Relaxed structures from a DFT study of interstitial Pt in GaAlAs2 (P-4m2)

They can include metastable forms and reference structures, such as a clean host or a free molecule. Learned potentials proposed many of the starting structures, and made any amorphous part.

A periodic cell (Al12As24Ga12Pt, charge +4), relaxed in r2SCAN with forces of up to 0.13 eV/Å left:
49
Lattice="-4.0142 -8.0284 -5.6691 4.0142 -8.0284 5.6691 -8.0284 4.0142 5.6691" pbc="T T T"
Pt -3.346 -8.083 -3.344
Al -6.135 -6.01 -2.796
As -2.025 -12.073 -1.435
As -6.018 -8.046 -1.425
As -6.033 -4.002 -1.408
As -2.036 -4.014 -1.41
As -2.05 -8.013 -1.249
Ga -4.045 -4.055 -0.012
Ga -8.03 -4.027 0.007
Ga -4.091 -8.057 0.085
As -0.131 -13.943 1.446
As -4.017 -10.083 1.442
As -0.006 -10.067 1.444
As -7.969 -6.053 1.38
As -4.003 -6.02 1.428
As -0.004 -6.046 1.422
As -0.166 -2.141 1.366
As -7.98 -2.008 1.386
As -4.038 -2.028 1.381
Al -6.033 -10.061 2.799
Al -2.023 -10.038 2.837
Al -9.914 -6.087 2.778
Al -5.993 -6.063 2.815
Al -2.013 -6.045 2.823
Al -9.938 -1.984 2.784
Al -6.009 -2.019 2.796
Al -2.114 -2.043 2.854
As -5.969 -12.068 4.213
As -5.957 -8.069 4.215
As -1.983 -8.038 4.236
As -1.996 -4.051 4.236
As -5.964 -4.032 4.181
As -5.96 -0.001 4.191
As 1.975 -8.038 4.255
Ga -7.97 -7.912 5.52
Ga -7.956 -0.17 5.509
Ga -3.979 -8.022 5.645
Ga -3.993 -4.046 5.65
Ga -4.009 -0.054 5.648
Ga -0.011 -8.037 5.673
Ga -7.844 -4.052 5.672
Ga -0.014 -4.006 5.65
As -4.021 -6.041 7.066
As -0.031 -6.021 7.059
As -4.009 -2.046 7.06
Al -2.027 -6.026 8.45
Al -5.999 -6.03 8.475
Al -5.996 -2.026 8.456
Ga -3.972 -4.003 11.157

A periodic cell (Al12As24Ga12Pt, charge +2, atomic moments summing to 1.2 μB), relaxed in r2SCAN with forces of up to 0.17 eV/Å left:
49
Lattice="-4.0142 -8.0284 -5.6691 4.0142 -8.0284 5.6691 -8.0284 4.0142 5.6691" pbc="T T T"
Al -6.138 -6.022 -2.801
As -2.056 -12.014 -1.433
As -5.99 -8.032 -1.419
As -1.978 -8.026 -1.366
As -5.942 -4.021 -1.405
As -1.95 -4.013 -1.366
Ga -0.111 -11.953 0.011
Ga -8.006 -8.023 -0.032
Ga -4.002 -8.001 0.013
Ga 0.023 -8.007 0.035
Ga -7.91 -4.024 0.045
Ga -3.958 -4.026 0.03
Ga -0.093 -0.099 0.004
As -3.966 -10.028 1.42
As -8.037 -6.049 1.418
As -7.987 -2.007 1.442
As -3.996 -2.021 1.441
As 0.029 -10.022 1.462
As -3.99 -6.029 1.455
As 0.047 -6.022 1.472
As 0.038 -2.025 1.456
As 0.002 -14.05 1.628
Al -6.021 -10.041 2.707
Al -6.044 -5.958 2.783
Al -1.975 -6.02 2.85
Al -1.996 -1.999 2.836
Al 2.028 -10.072 2.866
Al -1.989 -10.046 2.866
Al -10.008 -5.975 2.86
Al -9.952 -2.002 2.91
Al -5.989 -2.01 2.854
As -5.845 -12.111 4.227
As -5.873 -7.96 4.232
As 1.971 -8.04 4.24
As -2.012 -4.006 4.236
As -1.958 -8.03 4.25
As -6.032 -4.02 4.265
As -6.008 0.004 4.26
Pt -6.888 -10.039 5.095
Ga -4.012 -4.017 5.634
Ga 0.004 -8.061 5.692
Ga -3.913 -8.026 5.704
Ga -0.036 -3.999 5.664
Ga -7.978 -0.022 5.703
As -4.02 -2.007 7.035
As -4.041 -5.997 7.081
As -0.037 -6.013 7.066
Al -2.054 -6.08 8.451
Al -5.957 -2 8.533

A periodic cell (Al12As24Ga12Pt), relaxed in r2SCAN:
49
Lattice="-4.0142 -8.0284 -5.6691 4.0142 -8.0284 5.6691 -8.0284 4.0142 5.6691" pbc="T T T"
Al -6.086 -6.068 -2.787
Al -2.018 -5.957 -2.77
As -2.022 -11.973 -1.46
As -6.017 -8.062 -1.404
As -1.994 -7.98 -1.394
As -5.988 -4.011 -1.444
As -2.002 -3.954 -1.406
Ga -4.008 -12.037 -0.006
Ga -0.035 -11.987 -0.017
Ga -8.013 -8.054 0.025
Ga -3.998 -8.026 0.011
Ga 0.005 -8.009 0.021
Ga -7.939 -4.088 -0.025
Ga -4.001 -4.007 0.013
Ga 0.003 -4.021 0.003
Pt -10.039 -2.952 0.627
As -4.007 -10.033 1.413
As 0 -10.007 1.422
As -7.99 -6.055 1.431
As -4.005 -6.023 1.426
As 0.006 -6.006 1.424
As -4.002 -2.007 1.428
As -0.014 -2.029 1.418
As -0.116 -13.929 1.46
As -7.921 -1.902 1.494
Al -6.016 -10.07 2.811
Al -2.006 -10.026 2.823
Al -1.996 -6.021 2.834
Al -10.03 -5.926 2.798
Al -2 -2.03 2.841
Al -6 -6.076 2.854
Al -5.956 -2.084 2.898
As -6.025 -12.15 4.059
As -2.005 -8.028 4.231
As 1.97 -7.992 4.205
As -6.023 -8.084 4.258
As -6.013 -4.078 4.275
As -2.01 -4.025 4.254
As -6.002 -0.065 4.273
Ga 3.917 -8.098 5.627
Ga -4.001 -8.009 5.661
Ga -0.006 -8.036 5.663
Ga -4.004 -4.024 5.687
As -4.021 -6.026 7.082
As -0.009 -6.04 7.073
As -4.016 -2.021 7.094
Al -2.015 -6.166 8.465
Al -6.02 -5.997 8.488
Al -6.017 -1.95 8.498

A periodic cell (Al12As24Ga12Pt, charge -2), relaxed in r2SCAN:
49
Lattice="-4.0142 -8.0284 -5.6691 4.0142 -8.0284 5.6691 -8.0284 4.0142 5.6691" pbc="T T T"
Ga -4.04 -8.043 -5.544
Al -2.207 -9.854 -2.851
Al -2.163 -6.188 -2.909
Pt -4.058 -8.022 -2.824
Al -5.87 -6.16 -2.844
As -2.038 -11.914 -1.487
As -5.988 -4.066 -1.462
As -2.059 -4.134 -1.543
As -6.264 -8.036 -1.217
As -1.831 -8.004 -1.234
Ga -4.041 -8.019 -0.068
Ga -3.97 -12.062 0.026
Ga -8.004 -4.032 -0.041
Ga -3.981 -3.996 -0.026
As -0.009 -13.823 1.167
As -0.015 -2.256 1.18
As -4.011 -10.028 1.417
As -4.012 -6.001 1.395
As -8.058 -2.051 1.428
As -3.951 -2.02 1.436
As 0.049 -10.034 1.461
As 0.032 -6.016 1.472
As -8.134 -5.945 1.499
Al -2.001 -10.055 2.831
Al -6.007 -10.047 2.849
Al -6.024 -5.975 2.786
Al -2.016 -6.003 2.841
Al -5.993 -2.038 2.796
Al -1.856 -1.871 2.824
Al 1.998 -6.004 2.927
As -5.974 -7.977 4.17
As -2.014 -8.035 4.246
As -1.943 -3.963 4.223
As -6.035 -0.05 4.201
As -6.044 -12.049 4.265
As 1.998 -8.046 4.284
As -5.967 -4.011 4.264
Ga -8.019 -7.812 5.5
Ga -8.088 -0.221 5.492
Ga -4.021 -8.057 5.686
Ga -0.008 -8.042 5.698
Ga -3.944 -4 5.659
Ga -7.87 -4.008 5.816
Ga -4.211 0.015 5.863
As -3.981 -6.023 7.085
As 0.061 -6.042 7.127
As -4.053 -2.054 7.174
Al -5.981 -6.047 8.532
Al -1.972 -6.025 8.517

A periodic cell (Al12As24Ga12Pt, charge -1, atomic moments summing to 0.5 μB), relaxed in r2SCAN:
49
Lattice="-4.0142 -8.0284 -5.6691 4.0142 -8.0284 5.6691 -8.0284 4.0142 5.6691" pbc="T T T"
Al -6.055 -6.043 -2.82
Al -2.038 -5.955 -2.748
As -2.017 -11.805 -1.568
As -5.986 -8.053 -1.425
As -5.982 -4.002 -1.445
As -2.013 -3.937 -1.408
As -2.001 -7.929 -1.301
Ga -0.077 -11.996 -0.066
Ga -3.952 -12.025 -0.048
Ga -7.92 -4.132 -0.003
Ga -4.006 -3.996 0.021
Ga -0.131 -0.125 -0.015
Ga -3.999 -8.027 0.064
Ga 0.019 -8.03 0.059
Pt -10.06 -3.387 0.951
As -0.096 -13.935 1.421
As -4.014 -10.051 1.424
As 0.007 -10.041 1.421
As -7.916 -6.127 1.406
As -4.004 -6.001 1.448
As 0.025 -6.013 1.433
As -0.091 -2.118 1.406
As -4.017 -1.996 1.431
As -7.965 -1.927 1.477
Al -10.028 -5.558 2.539
Al -6.017 -10.082 2.815
Al -2.001 -10.022 2.818
Al -1.985 -6.006 2.834
Al -5.984 -6.082 2.88
Al -5.995 -2.055 2.875
Al -2.025 -2.047 2.858
As -6.014 -12.118 4.103
As -2.005 -8.021 4.224
As 1.971 -7.955 4.184
As -6.024 -8.097 4.262
As -6.021 -4.061 4.269
As -2.016 -4.03 4.28
As -5.997 -0.038 4.253
Ga -8.031 -0.052 5.648
Ga -4.006 -8.043 5.66
Ga 0.003 -8.029 5.655
Ga -4.018 -4.045 5.702
Ga -3.975 -0.068 5.662
As -4.027 -6.052 7.077
As 0.001 -6.025 7.056
As -4.015 -2.038 7.092
Al -2.007 -6.1 8.459
Al -6.022 -5.98 8.489
Al -6.006 -1.868 8.518

A periodic cell (Al12As24Ga12Pt, charge +1, atomic moments summing to 0.6 μB), relaxed in r2SCAN with forces of up to 0.13 eV/Å left:
49
Lattice="-4.0142 -8.0284 -5.6691 4.0142 -8.0284 5.6691 -8.0284 4.0142 5.6691" pbc="T T T"
Pt -4.722 -8.021 -3.531
Al -6.073 -5.958 -2.794
As -2.018 -12.073 -1.421
As -1.993 -8.027 -1.396
As -2.028 -3.981 -1.42
As -5.984 -8.029 -1.29
As -6.027 -3.999 -1.343
Ga -3.996 -12.03 0.032
Ga -3.998 -4.021 0.033
Ga -3.954 -8.03 0.086
Ga -8.019 -4.004 0.073
As -0.005 -10.068 1.399
As 0.017 -6.005 1.407
As -8.025 -1.984 1.448
As -4.015 -2.014 1.427
As -3.982 -10.055 1.473
As -7.998 -6.024 1.453
As -3.964 -6.003 1.462
As 0.056 -2.272 1.539
As 0.032 -13.771 1.561
Al -6.006 -10.032 2.835
Al -5.977 -6.012 2.843
Al -6.007 -2.035 2.827
Al -1.973 -10.056 2.865
Al -9.982 -6.039 2.891
Al -1.96 -6.003 2.86
Al -2.044 -2.065 2.86
Al -9.994 -1.986 2.89
As -5.959 -8.027 4.222
As 1.984 -8.034 4.175
As -6 -0.007 4.194
As -5.974 -12.041 4.26
As -1.954 -8.03 4.252
As -6.01 -4.019 4.262
As -1.995 -4.025 4.308
Ga -8.004 -7.994 5.541
Ga -8.025 -0.052 5.549
Ga -3.968 -8.033 5.663
Ga 0.044 -8.029 5.691
Ga -8.01 -4.018 5.68
Ga -4.012 -4.032 5.685
Ga -4.079 0.007 5.695
As -4.012 -6.04 7.089
As -0.009 -6.012 7.1
As -3.988 -2.015 7.085
Al -6.03 -6.041 8.454
Al -2.013 -6.011 8.49
Al -6.006 -1.991 8.463
Ga -4.016 -4.046 11.178

A periodic cell (Al12As24Ga12Pt, charge +3, atomic moments summing to 0.6 μB), relaxed in r2SCAN with forces of up to 0.15 eV/Å left:
49
Lattice="-4.0142 -8.0284 -5.6691 4.0142 -8.0284 5.6691 -8.0284 4.0142 5.6691" pbc="T T T"
Pt -4.737 -8.029 -3.347
Al -6.099 -5.95 -2.866
As -2.027 -12.068 -1.423
As -1.975 -8.036 -1.382
As -6.015 -4.032 -1.361
As -2.046 -3.988 -1.431
As -5.958 -8.03 -1.224
Ga -3.999 -12.008 0.022
Ga -8.021 -4.013 0.044
Ga -4.006 -4.045 0.024
Ga -3.91 -8.037 0.122
As 0.097 -13.893 1.448
As -0.004 -10.046 1.445
As -7.964 -6.025 1.438
As 0.023 -6.019 1.441
As 0.127 -2.154 1.431
As -8.004 -1.999 1.437
As -4.038 -2.011 1.401
As -3.988 -10.066 1.496
As -3.956 -6.003 1.48
Al -6.016 -10.03 2.848
Al -2.067 -2.08 2.793
Al -6.01 -2.044 2.83
Al -1.983 -10.05 2.874
Al -9.946 -6.033 2.875
Al -5.968 -6.03 2.852
Al -1.958 -6.011 2.866
Al -9.967 -2.01 2.878
As 1.974 -8.025 4.205
As -6.027 0.005 4.194
As -6.002 -12.04 4.29
As -5.971 -8.038 4.256
As -1.98 -8.029 4.267
As -6.005 -4.025 4.259
As -1.978 -3.999 4.288
Ga -8.028 -7.916 5.541
Ga -8.058 -0.115 5.544
Ga -3.977 -8.029 5.679
Ga 0.013 -8.022 5.678
Ga -7.989 -4.019 5.673
Ga -4.008 -4.022 5.658
Ga -4.127 0 5.698
As -4.009 -6.018 7.079
As -0.041 -6.005 7.078
As -3.974 -2.024 7.078
Al -6.005 -6.023 8.464
Al -2.033 -5.991 8.491
Al -5.981 -1.993 8.467
Ga -4.052 -4.019 11.207

A periodic cell (Al12As24Ga12Pt, charge +2), relaxed in r2SCAN with forces of up to 0.13 eV/Å left:
49
Lattice="-4.0142 -8.0284 -5.6691 4.0142 -8.0284 5.6691 -8.0284 4.0142 5.6691" pbc="T T T"
Ga -4.024 -8.028 -5.652
Al -2.032 -10.04 -2.86
Al -6 -5.995 -2.781
As -2.063 -12.018 -1.426
As -6.002 -8.024 -1.387
As -2.059 -8.028 -1.446
As -2.055 -4.036 -1.406
As -6.043 -4.007 -1.326
Ga -0.069 -8.033 -0.068
Ga -8.014 -8.027 0.016
Ga -4.01 -8.017 0.04
Ga -8.066 -4.024 0.036
Ga -4.024 -3.985 0.045
As -0.015 -14.024 1.438
As -4.061 -10.052 1.416
As -8.051 -6.03 1.44
As -4.067 -5.995 1.44
As -8.031 -2.014 1.441
As -0.034 -2.031 1.436
As 0.044 -10.234 1.485
As 0.046 -5.83 1.471
As -4.013 -2.038 1.517
Pt -0.866 -8.027 2.337
Al -2.07 -10.172 2.787
Al -6.034 -10.077 2.834
Al -6.062 -5.989 2.844
Al -2.049 -5.876 2.781
Al -10.045 -1.99 2.819
Al 2.034 -10.051 2.892
Al 2.031 -6.014 2.884
Al -6.044 -2.009 2.869
Al -2 -2.027 2.892
As -6.032 -8.037 4.189
As -5.982 0.007 4.238
As -6.04 -12.046 4.283
As 1.992 -8.03 4.291
As -6.05 -4.015 4.319
As -2.045 -4.022 4.349
As -1.973 -8.029 4.476
Ga -8.055 -8.098 5.536
Ga -8.03 0.071 5.535
Ga -4.138 -8.024 5.707
Ga -4.048 -4.012 5.744
Ga -0.009 -4.033 5.696
Ga 0.074 -8.029 5.811
As -4.006 -6.023 7.136
As -4.027 -1.993 7.124
As 0.032 -5.984 7.163
Al -1.989 -6.01 8.524

A periodic cell (Al12As24Ga12Pt, charge +2), relaxed in r2SCAN:
49
Lattice="-4.0142 -8.0284 -5.6691 4.0142 -8.0284 5.6691 -8.0284 4.0142 5.6691" pbc="T T T"
Al -6.117 -6.021 -2.789
As -2.047 -12.013 -1.441
As -1.972 -8.05 -1.362
As -5.999 -8.039 -1.404
As -5.969 -4.011 -1.393
As -1.952 -3.996 -1.37
Ga -4.026 -12.023 0.002
Ga -8.011 -8.023 -0.019
Ga -3.997 -8.02 0.015
Ga -7.939 -4.032 0.047
Ga -3.964 -4.021 0.017
As -8.029 -6.045 1.425
As -3.97 -6.025 1.428
As 0.043 -6.023 1.449
As -7.99 -2.006 1.449
As -3.994 -2.01 1.429
As -4.011 -10.036 1.453
As -0.002 -10.029 1.495
As 0.01 -2.025 1.487
As 0.022 -14.067 1.654
Al -6.01 -5.967 2.744
Al -6.046 -10.02 2.769
Al -10.01 -5.986 2.849
Al -1.97 -6.021 2.845
Al -5.986 -2.005 2.841
Al -2.022 -10.037 2.874
Al -9.934 -2.009 2.935
Al -2.018 -2.007 2.854
As 1.985 -8.056 4.22
As -1.997 -4.014 4.249
As -5.907 -12.146 4.265
As -1.973 -8.025 4.259
As -5.913 -7.918 4.265
As -6.018 -4.029 4.255
As -6.003 0.024 4.252
Pt -6.947 -10.033 5.173
Ga -8.075 -7.823 5.578
Ga -4.002 -4.012 5.635
Ga -8.069 3.812 5.586
Ga 0.019 -8.056 5.666
Ga -3.927 -8.016 5.706
Ga -7.989 -4.015 5.7
Ga -7.975 -0.005 5.696
As -4.028 -5.994 7.08
As 0.002 -6.027 7.055
As -4.015 -2.01 7.056
Al -2.019 -6.062 8.406
Al -5.998 -6.056 8.512
Al -5.973 -2.002 8.52

A periodic cell (Al12As24Ga12Pt, charge +1, atomic moments summing to 0.6 μB), relaxed in r2SCAN with forces of up to 0.11 eV/Å left:
49
Lattice="-4.0142 -8.0284 -5.6691 4.0142 -8.0284 5.6691 -8.0284 4.0142 5.6691" pbc="T T T"
Al -6.052 -6.01 -2.867
As -2.182 -4.098 -1.624
As -6.094 -3.998 -1.464
As -2.032 -12.111 -1.417
As -2.018 -8.085 -1.419
As -6.063 -7.997 -1.434
Ga -4.047 -8.049 -0.028
Ga -4.114 -4.086 -0.043
Ga -8.075 -4.04 -0.034
Pt -1.753 -2.832 0.495
As -0.023 -13.998 1.408
As -4.042 -10.036 1.393
As -0.041 -10.037 1.39
As 0.008 -6.1 1.419
As -8.037 -6.039 1.393
As -4.046 -6.044 1.393
As -8.046 -2.035 1.373
As -4.094 -1.944 1.368
As 0.053 -1.71 1.6
Al -6.036 -10.044 2.81
Al -2.04 -10.013 2.801
Al 1.964 -10.042 2.778
Al -6.037 -6.057 2.81
Al -2.031 -5.99 2.786
Al -10.039 -2.161 2.762
Al -6.076 -2.074 2.82
Al -9.96 -6.105 2.885
Al -2.088 -2.014 2.897
As -6.052 -12.052 4.209
As 1.982 -8.061 4.232
As -6.047 -8.047 4.225
As -2.054 -8.004 4.194
As -6.034 -4.056 4.224
As -5.999 -0.023 4.181
As -2.037 -4.028 4.251
Ga -7.983 -0.263 5.511
Ga -8.04 -11.95 5.625
Ga -8.04 -8.009 5.649
Ga -4.041 -8.036 5.638
Ga -0.059 -7.972 5.61
Ga -8.031 -4.053 5.643
Ga -4.038 -4.039 5.662
Ga -0.03 -4.012 5.661
Ga -4.032 -0.031 5.673
As -4.048 -6.045 7.068
As -0.033 -6.011 7.072
As -4.026 -2.035 7.071
Al -2.047 -6.022 8.466
Al -6.015 -2.053 8.488

A periodic cell (Al12As24Ga12Pt, charge +1, atomic moments summing to 0.6 μB), relaxed in r2SCAN with forces of up to 0.16 eV/Å left:
49
Lattice="-4.0142 -8.0284 -5.6691 4.0142 -8.0284 5.6691 -8.0284 4.0142 5.6691" pbc="T T T"
Al -5.981 -6.036 -2.769
Al -2.026 -6.044 -2.846
As -1.951 -11.953 -1.439
As -6.022 -8.057 -1.395
As -2.039 -8.057 -1.441
As -5.999 -4.021 -1.391
As -2.036 -4.028 -1.445
Ga -0.031 -8.052 -0.042
Ga -4.014 -8.04 0.009
Ga -3.999 -4.053 0.019
Ga -12.002 -4.046 0.027
Ga -8.017 -4.033 -0.005
Ga -0.032 -4.036 -0.038
As -0.015 -14.061 1.415
As -0.052 -10.039 1.397
As -8.029 -6.037 1.404
As -4.001 -6.05 1.443
As -0.028 -6.043 1.365
As -0.035 -2.052 1.406
As -8.049 -2.032 1.416
As -4.04 -10.033 1.464
As -4.032 -2.054 1.461
Al -10.067 -5.996 2.747
Al -2.022 -10.082 2.838
Al -6.027 -6.042 2.824
Al -1.978 -6.039 2.849
Al -6.063 -2.022 2.836
Al -2.015 -2.001 2.841
Al -6.059 -10.056 2.852
As 2.102 -8.155 4.218
As -2.065 -8.074 4.219
As -6.025 -8.044 4.237
As -6.059 -4.035 4.224
As -2.081 -4.007 4.225
As -6.045 -0.022 4.243
As -6.014 -12.057 4.255
Pt 1.023 -6.054 5.076
Ga -0.074 -8.223 5.609
Ga -0.104 -3.89 5.64
Ga -4.039 -8.071 5.659
Ga -8.001 -8.034 5.67
Ga -4.073 -4.024 5.654
Ga -4.032 -0.01 5.659
As -4.061 -6.047 7.049
As -4.028 -2.023 7.081
As -0.037 -6.03 7.293
Al -6.081 -6.088 8.415
Al -6.052 -2.021 8.414
Al -2.135 -6.037 8.532

A periodic cell (Al12As24Ga12Pt), relaxed in r2SCAN:
49
Lattice="-4.0142 -8.0284 -5.6691 4.0142 -8.0284 5.6691 -8.0284 4.0142 5.6691" pbc="T T T"
Al -2.022 -10.034 -2.809
Al -2.074 -6.065 -2.846
Al -6.015 -6.04 -2.786
As -1.869 -4.081 -1.484
As -2.036 -12.039 -1.408
As -5.993 -8.022 -1.36
As -2.024 -8.035 -1.403
As -6.055 -4.043 -1.387
Pt -3.01 -2.023 -0.612
Ga -0.028 -12.034 0.001
Ga -8.008 -8.029 0.038
Ga -0.027 -8.044 0.021
Ga -12.021 -3.999 0.023
Ga -8.045 -4.023 0.03
Ga 0.032 -4.005 0.043
Ga -4.006 -12.035 0.058
Ga -3.994 -8.053 0.057
Ga -4.106 -4.105 0.089
As -0.037 -14.033 1.429
As 0.001 -10.043 1.42
As -8.039 -6.02 1.45
As -0.025 -6.029 1.434
As -8.086 -2.009 1.434
As -0.017 -1.992 1.448
As -3.984 -10.042 1.485
As -4.005 -6.057 1.488
As -4.086 -2.017 1.671
Al 1.97 -5.976 2.812
Al -6.014 -10.035 2.864
Al -1.951 -10.041 2.905
Al -6.042 -6.006 2.87
Al -1.997 -5.997 2.886
Al -6.149 -1.994 2.91
Al -1.993 -1.996 2.911
As 2.1 -7.946 4.208
As -6.016 -12.04 4.27
As -6.051 -8.023 4.259
As -2.058 -8.007 4.269
As -6.048 -4.009 4.288
As -1.984 -4.004 4.299
As -6.004 0.011 4.297
Ga -4.057 -8.023 5.686
Ga -0.107 -7.958 5.747
Ga -4.014 -3.995 5.687
As -3.979 -6.011 7.078
As -4.013 -2.003 7.123
As 0.011 -6.007 7.153
Al -5.979 -6.012 8.443
Al -2.012 -6.023 8.545

A periodic cell (Al12As24Ga12Pt), relaxed in r2SCAN with forces of up to 0.11 eV/Å left:
49
Lattice="-4.0142 -8.0284 -5.6691 4.0142 -8.0284 5.6691 -8.0284 4.0142 5.6691" pbc="T T T"
Al -5.956 -6.054 -2.849
As -2.2 -8.103 -1.472
As -5.968 -4.044 -1.451
As -1.991 -4.041 -1.458
As -1.962 -12.045 -1.434
As -5.991 -8.053 -1.427
Ga -3.952 -12.047 0
Ga -7.994 -7.994 -0.01
Ga -7.982 -4.023 -0.049
Ga -3.972 -4.011 -0.02
Ga -0.056 -8.099 0.145
Ga -4.061 -8.02 0.096
As -7.972 -1.991 1.308
As 0.037 -14.102 1.377
As -3.979 -10.06 1.448
As 0.039 -10.124 1.442
As -7.986 -5.999 1.427
As -3.964 -6.001 1.428
As 0.017 -2.093 1.377
As -3.934 -1.992 1.371
As 0.022 -6.045 1.472
Al -10.03 -6.059 2.789
Al -5.966 -6.011 2.825
Al -10.021 -2.022 2.797
Al -5.908 -1.974 2.787
Al -1.96 -2.034 2.833
Al -5.968 -10.036 2.875
Al -1.973 -10.048 2.851
Al -1.98 -6.014 2.875
Pt -7.935 -3.284 3.571
As -5.991 -12.062 4.234
As -5.971 -8.014 4.247
As 2.061 -8.034 4.224
As -5.644 -4.02 4.155
As -5.974 -0.008 4.246
As -1.957 -8.033 4.251
As -1.961 -4.012 4.287
Ga -7.989 -8.082 5.641
Ga -8.012 -0.09 5.622
Ga 0.07 -8.019 5.651
Ga -3.966 -7.93 5.659
Ga -7.989 3.948 5.661
Ga -3.881 -3.959 5.828
As 0.06 -6.027 7.085
As -3.96 -1.925 7.146
As -3.952 -6.007 7.155
Al -5.983 -6.032 8.522
Al -1.926 -6.04 8.524
Al -5.983 -2.007 8.519

A periodic cell (Al12As24Ga12Pt, charge -1, atomic moments summing to 0.6 μB), relaxed in r2SCAN:
49
Lattice="-4.0142 -8.0284 -5.6691 4.0142 -8.0284 5.6691 -8.0284 4.0142 5.6691" pbc="T T T"
Al -2.008 -10.022 -2.81
Al -6.055 -6 -2.759
Al -2.026 -6.02 -2.801
As -2.035 -12.069 -1.45
As -1.999 -3.965 -1.46
As -6.089 -3.921 -1.454
As -6.067 -8.031 -1.393
As -2.042 -8.023 -1.395
Ga -4.043 -3.826 -0.132
Ga -0.008 -8.032 -0.01
Ga -0.03 -4.015 0.034
Ga -8.054 -8.031 0.051
Ga -4.064 -8.031 0.062
Ga -8.031 -4.027 0.05
Ga -0.182 -12.016 0.171
As -4.054 -10.231 1.228
As -4.052 -5.836 1.236
As -0.049 -6.039 1.438
As -0.004 -1.992 1.436
As -0.052 -14.07 1.496
As -0.102 -9.968 1.503
As -8.005 -6.03 1.474
As -8.046 -2.008 1.46
As -4.017 -1.991 1.462
Al 1.978 -9.989 2.824
Al -2.19 -9.909 2.834
Pt -4.127 -8.094 2.769
Al -2.151 -6.118 2.784
Al -5.944 -9.954 2.852
Al -5.93 -6.111 2.85
Al -6.039 -2.015 2.869
Al -2.008 -2.013 2.862
As -2.085 -4.085 4.172
As -6.022 -4.048 4.244
As -6.005 -12.002 4.258
As 2.01 -8.011 4.274
As -6.044 0.002 4.279
As -6.198 -8.022 4.436
As -1.947 -7.99 4.396
Ga -0.071 -4.21 5.518
Ga -8.014 -12.02 5.677
Ga -4.061 -8.014 5.706
Ga -4.023 -3.99 5.679
Ga 0.081 -8.007 5.791
As -4.036 -5.982 7.111
As -3.991 -2.012 7.126
As -0.015 -6.011 7.151
Al -2.043 -6.002 8.545
Al -6.028 -2.024 8.485

A periodic cell (Al12As24Ga12Pt, charge -1, atomic moments summing to 0.5 μB), relaxed in r2SCAN:
49
Lattice="-4.0142 -8.0284 -5.6691 4.0142 -8.0284 5.6691 -8.0284 4.0142 5.6691" pbc="T T T"
Al -6.083 -6.021 -2.857
Al -2.063 -10.108 -2.817
Al -2.073 -5.954 -2.819
As -6.039 -8.041 -1.464
As -5.974 -4.005 -1.461
As -2.03 -12.068 -1.397
As -2.02 -3.995 -1.393
As -2.039 -8.023 -1.314
Ga -8.01 -4.014 -0.187
Ga -0.024 -12.011 0.007
Ga -4.069 -8.021 0.025
Ga -0.009 -8.017 0.046
Ga -4.01 -4.01 0.03
Ga -0.012 -4.043 0.003
Ga -11.703 -4.017 0.241
As -0.069 -13.958 1.448
As -4.047 -10.043 1.408
As 0.018 -10.029 1.44
As -7.999 -6.171 1.387
As -4.034 -6.011 1.439
As 0.026 -6.011 1.447
As -4.048 -1.998 1.413
As -8.02 -1.855 1.394
As -0.06 -2.111 1.453
Pt -9.384 -4.022 1.8
Al -6.076 -10.025 2.758
Al -2.017 -10.019 2.797
Al -6.053 -6.031 2.824
Al -2.002 -6.015 2.813
Al -6.058 -1.986 2.807
Al -2.054 -2.034 2.825
Al 2.01 -9.998 2.884
Al 2.021 -6.066 2.885
As -6.02 -12.048 4.085
As -6.062 -8.044 4.211
As -1.987 -8.022 4.206
As -6.084 -4.006 4.209
As -2.047 -4.026 4.247
As -6.065 0.013 4.208
As 2.155 -8.035 4.333
Ga -4.033 -7.985 5.58
Ga 0.061 -8.045 5.617
Ga -4.075 -4.027 5.643
Ga -4.053 -0.054 5.586
Ga -0.035 -4.027 5.671
As -4.082 -6.025 7.039
As -4.068 -2.023 7.038
As -0.045 -6.05 7.059
Al -2.069 -6.045 8.416

A periodic cell (Al12As24Ga12Pt, charge -2), relaxed in r2SCAN with forces of up to 0.18 eV/Å left:
49
Lattice="-4.0142 -8.0284 -5.6691 4.0142 -8.0284 5.6691 -8.0284 4.0142 5.6691" pbc="T T T"
Al -2.025 -10.043 -2.839
Al -6.029 -5.965 -2.815
Al -2.054 -6.025 -2.773
As -1.956 -12.065 -1.455
As -6.053 -8.009 -1.451
As -2.047 -8.051 -1.394
As -2.014 -3.978 -1.425
As -6.044 -3.949 -1.41
Ga -4.066 -8.052 0.002
Ga -8.051 -3.993 0.003
Ga -4.019 -3.996 -0.009
Ga -0.045 -8.058 0.062
As -0.007 -14.041 1.445
As -4.051 -10.073 1.38
As -0.049 -10.081 1.448
As -8.086 -6.016 1.365
As -4.055 -6.033 1.401
As -0.02 -5.984 1.394
As -0.01 -1.993 1.414
As -4.04 -2.106 1.537
As -8.073 -2.121 1.552
Al -6.09 -10.059 2.753
Al -6.093 -6.054 2.785
Al 2.005 -6.091 2.839
Al -2.002 -2.014 2.847
Al -2.075 -9.914 2.896
Al 1.957 -9.924 2.906
Al -2.019 -6.061 2.859
Al -6.052 -2.105 2.917
Pt -3.548 -7.947 3.753
As -0.976 -7.984 3.921
As -6.035 -8.066 4.108
As -2.02 -4.035 4.237
As -6.04 0.007 4.197
As -6.038 -11.981 4.285
As -6.083 -4.109 4.29
As 1.943 -7.985 4.353
Ga 3.979 -7.999 5.646
Ga 0.028 -4.053 5.618
Ga -4.057 -0.012 5.642
Ga -7.956 -8.026 5.679
Ga -4.046 -4.067 5.656
Ga -8.009 0.008 5.655
Ga -3.353 -8.053 6.171
Ga -0.921 -8.038 6.353
As -4.068 -2.04 7.012
As -4.074 -5.952 7.188
As -0.022 -5.928 7.184
Al -2.042 -5.932 8.546
